DFT results

Calculations on Zn on C's site in 4H-SiC (P63mc) (4H polytype, hexagonal (h) C site, charge -1, 1 unpaired electron, no free-carrier scattering, averaged over directions) with r²SCAN + T-matrix and Boltzmann transport (remark: this method missed its lab check on dopants that give free carriers; the defect's scattering is probably a little low; leaves out scattering by the defect's spin or reorientation; rough, as its electronic state depends on the k-points) yield a phononic thermal conductivity at 300 K with 1 × 10¹⁷ defects per cubic centimeter of 422 W/m·K, a phonon heat conductivity for 1 × 10¹⁸ defects per cubic centimetre at 300 K of 384 W/m·K, a lattice heat conductivity for 1 × 10¹⁹ defects per cubic centimeter at 300 K of 267 W/m·K and a lattice thermal conductivity at 300 K for a defect concentration of 1 × 10²⁰ cm⁻³ of 118 W/m·K.